Calculated properties

When an O vacancy near the interface of amorphous SiO2 on β-Ga2O3(-201) (4.2 Å into the amorphous SiO2 from interface 2, at a site bonded to 2 Si, Fermi level at the VBM of β-Ga2O3, against O2 molecules) is calculated with HISS (remark: one site in one model; not checked against measurements), the E_f (q = +2) is -1.47 eV, the E_f (q = +1) is 2.26 eV and the E_f (q = 0) is 6.53 eV.

When an In atom (bonded to 6 O; 3.40 Å from the defect) at interstitial H (charge +1; as a hydroxyl; nearest metals Ga at 2.4 Å, Zn at 2.5 Å, Ga at 3.1 Å, Ga at 3.2 Å and Ga at 3.3 Å) in amorphous In-Ga-Zn oxide (In:Ga:Zn = 1:4:1) is calculated with HSE06 on r2SCAN geometries (remark: such values missed their lab check, which had only other elements; a learned potential made the glass; includes a lasting rearrangement of the glass), the ¹¹⁵In nuclear quadrupole coupling constant (C_Q) is -214 MHz.

We ran HSE06 on a Re-on-B substitution in cubic BN (boron nitride) in F-43m (remark: this charge state isn't settled) and found that its Re–N nearest-neighbour bond length for charge -1 is 1.83 Å and its displacement of Re from the lattice site in charge state -1 is 0.20 Å.

We ran r²SCAN on the 54 In atoms in amorphous indium gallium oxide with an atomic In:Ga ratio of 3:1 (pristine, quenched model 7) (remark: not checked against measurements; a learned potential made the glass) and found that its initial-state In 1s core-level shift (CLS) from the mean binding energy of all In sites, averaged over the 3 with 4 O nearest neighbours is 0.28 eV, its initial-state In 1s core-level shift (CLS) from the mean binding energy of all In sites, averaged over the 16 with 5 O nearest neighbours is 0.02 eV, its initial-state In 1s core-level shift (CLS) from the mean binding energy of all In sites, averaged over the 32 with 6 O nearest neighbours is -0.06 eV and its initial-state In 1s core-level shift (CLS) from the mean binding energy of all In sites, averaged over the 3 with 7 O nearest neighbours is 0.20 eV.

We ran HSE06 on W on In's site next to Zn on Ga's site in InGaZnO4 in P2/m (with its cations ordered, on the In site with 6 O neighbours at a mean 2.19 Å, net spin 0 μB at charge +2 and 1 μB at charge +1) and found that its ΔQ (+2/+1) is 7.42 amu^½ Å and its maximum atomic displacement between charge states +2 and +1 is 0.54 Å.

When an O atom (bonded to 2 In and 2 Ga; 2.71 Å from the defect) at interstitial H (charge +1; as a hydroxyl; nearest metals In at 2.4 Å, In at 2.6 Å, Ga at 3.0 Å, In at 3.1 Å and In at 3.3 Å) in amorphous In-Ga-Zn oxide (In:Ga:Zn = 3:2:1) is calculated with LAK on r2SCAN geometries (remark: such values missed their lab check; a learned potential made the glass), the ¹⁷O quadrupolar coupling constant C_Q is 3.56 MHz.

When a S-on-O substitution complexed with a Sn-on-Hf substitution in monoclinic hafnium oxide (charge -1, spin 1/2, on the O site with 3 Hf at a mean 2.08 Å, about C1 symmetry, nucleus: O with 3 Hf at 2.09 to 2.24 Å and 1 Sn at 2.13 Å, 2.13 Å from the atom with the most spin) is calculated with DD-PBE0 on HSE06 geometries (remark: this charge is never the stable one), the ¹⁷O isotropic hyperfine coupling constant is -86.0 MHz, the anisotropic ¹⁷O hyperfine coupling constant b (A∥ = a + 2b) is -9.01 MHz, the C_Q(¹⁷O) is -1.99 MHz and the N↑ − N↓ in the atom's Voronoi cell is 0.070 electrons.

When orthorhombic ZrO2 (space group Pbca, antipolar) (on a (101) polar-phase template at -2% epitaxial strain, each phase in its own minimum-energy orientation) is calculated with r2SCAN+rVV10, the cell volume divided by the number of cation sites is 33.00 Å3 and the mean biaxial stress (tension positive) is -6.9 GPa.